Simulation summary

r2SCAN+rVV10 on rescaled r2SCAN geometries run on RuO₂ (space group P4₂/mnm), He bound to the Ru vacancy, He adjacent to 6 O (remark: not checked against measurements; run without spin, though r2SCAN would give the crystal moments) finished: binding energy E_b between the vacancy and the He interstitial (zero-point vibrations omitted, positive if binding is favourable) = 1.51 eV, trapping energy of interstitial helium at the vacancy (positive if trapping is favourable, including r2SCAN zero-point energy) = 1.54 eV